Simulation summary

r²SCAN+rVV10 gives NaSrBr₃ (No. 148) a formation energy of -2.1 eV per atom. r2SCAN predicts that Sr3Si2As4 (C2/c) has a formation energy of -1.0 eV per atom. r2SCAN predicts that Ca₃Ni₂H₉ (No. 164) has a formation energy of -0.5 eV per atom. HSE06 predicts that SrAg₂V₄O₁₂ (No. 125) has a formation energy of -2.2 eV per atom. r2SCAN predicts that Bi₂Si₃O₉ (No. 176) has a formation energy of -2.4 eV per atom. r2SCAN predicts that YCo₃B₂ (No. 191) has a formation energy of -0.4 eV per atom. r²SCANh gives Hg3ZnTe4 (I-42m) a formation energy of -0.3 eV per atom. r2SCAN predicts that Ga₃Se (No. 166) has a formation energy of -0.1 eV per atom. r2SCAN gives DyCoGa₅ (No. 123) a formation energy of -0.5 eV per atom. r2SCAN gives Cs₂PaF₇ (No. 15) a formation energy of -3.8 eV per atom. r2SCAN predicts that ordered Sr₀.₂Ca₀.₈O (No. 12) has a formation energy of -3.1 eV per atom. r2SCAN gives MgZrN₂ (No. 141) a formation energy of -1.6 eV per atom.